crystal	space group	system	method	result	experiment
WNbS2Se2	-	freestanding sheet, isotropic in-plane strain of +0.75%	PBEsol	vacuum work function 5.7 eV	-
tetragonal BiOCl	P4/nmm	-	r2SCAN+D3(BJ)	calculated band gap 3.0 eV	band gap 3.21 eV (undoped)